Calculated properties

Task: estimate the HSE06 result for Ni_Mg in rock salt MgO (charge -1, spin 1/2, about D2h symmetry, nucleus: O with 5 Mg at 1.98 to 2.08 Å and 1 Ni at 2.26 Å, 2.26 Å from the atom with the most spin, mean of 2 alike).
Answer: ¹⁷O isotropic hyperfine coupling constant -3.85 MHz, ¹⁷O dipolar hyperfine coupling T (A∥ = a_iso + 2T) -1.85 MHz, CQ(¹⁷O) -0.05 MHz, net unpaired spin inside the atomic Voronoi polyhedron 0.002 electrons and spin-up minus spin-down p occupation in the atom's PAW sphere 0.004 electrons